First-principles data

PBEsol run on MgHf4N5 (Immm), on the lattice of MgTi4N5 finished: bulk modulus = 511 GPa
SevenNet-0+D3(BJ) (machine-learned potential) run on C8H26Al2N4 (P-1), under an applied pressure of 3 GPa finished: volume = 7.1 Å³ per atom
PBEsol run on CoPd2Sb8 (P-1) finished: volume = 22.9 Å³ per atom
PBEsol run on HgAsP (R3m) finished: energy of formation = 0.09 eV per atom
HSE06 run on Ir2GaB2 (I4/mmm) finished: theoretical band gap = 0.00 eV
MACE-MPA-0 (machine-learned potential) run on PdNi2 (P-3m1) (remark: without LO-TO splitting) finished: top optical phonon = 257 cm⁻¹
MACE-MPA-0 (machine-learned potential) run on CuNiAl12 (R-3) finished: energy of formation = -0.05 eV per atom
DD-r2SCANH run on wurtzite CdSe, uniaxially strained by -1.2% along [1-100] finished: theoretical band gap = 1.89 eV [experiment: unstrained CdSe (P63mc): band gap 1.7 eV (bulk)]
r2SCAN run on Sn2BAs (Cmcm) finished: density = 6.502 g/cm³, mean distance to the nearest neighbour = 2.500 Å, lattice constant a = 3.571 Å, lattice constant b = 28.51 Å, lattice constant c = 3.242 Å, mean distance from the Sn site to its first shell of neighbours = 3.130 Å
PBEsol run on MnSnSb2O8 (Cmmm) (remark: not the ground state) finished: energy of formation = -1.51 eV per atom
LDA run on Hf4C2AsS (P-6m2) finished: density of states within about 0.2 eV of the Fermi level = 0.328 states/eV per atom
r2SCAN run on NbWMo (C2/m), under an applied pressure of 16 GPa finished: lattice constant a = 9.424 Å, lattice constant b = 4.442 Å, lattice constant c = 5.457 Å, density = 13.27 g/cm³, mean distance to the nearest neighbour = 2.708 Å, shortest distance from Mo to its first shell of neighbours = 2.701 Å
PBEsol run on Ti5Ga3 (Cmmm) finished: energy of formation = -0.43 eV per atom
vdW-DF-cx run on MnCo3Pd2Ni2 (P-4m2) finished: density of states within about 0.2 eV of the Fermi level = 0.973 states/eV per atom, spin polarisation near the Fermi level = -53.15 %, largest spin moment on one atom = 3.460 μB
PBEsol+SOC run on CoNiAgCu (Pmm2) finished: net moment = 0.53 μB per atom
SevenNet-l3i5 (machine-learned potential) run on Cr2W5 (C2/m), biaxial ε∥ = -1.2%, (010) plane finished: energy relative to the unstrained cell = 2.292 meV/atom, mean in-plane stress, positive in tension = -2.076 GPa
HSE06 run on Ba2CuAgSb2 (P-6m2), uniaxially strained by +2% along [11-20] finished: theoretical band gap = 0.39 eV
rVV10 run on C14H10N4S4 (C2/m) finished: volume = 11.1 Å³ per atom
r2SCAN run on Sr2ZnPBi (Cmc21), under an applied pressure of 4 GPa finished: lattice constant a = 4.361 Å, lattice constant b = 15.88 Å, lattice constant c = 7.756 Å, density = 5.942 g/cm³, mean distance to the nearest neighbour = 2.742 Å
PBEsol run on PtPd2NiGe4 (Pm), uniaxially strained by +1.5% along [001] finished: density of states within about 0.2 eV of the Fermi level = 0.300 states/eV per atom, energy relative to the unstrained cell = 1.137 meV/atom, uniaxial stress, positive in tension = 1.776 GPa
SevenNet-l3i5 (machine-learned potential) run on BaIrPbO6 (P312) finished: volume = 17.0 Å³ per atom
PET-OMAD-S (machine-learned potential) run on In4PAs2Sb (I-4) finished: energy of formation = -0.15 eV per atom
optPBE-vdW run on Mn2IrCo2PdAl2 (Pmmm) finished: net moment = 1.12 μB per atom
PBEsol+U run on NaMnAsO4 (I-4), 120° spin-spiral state finished: net moment = 0.00 μB per atom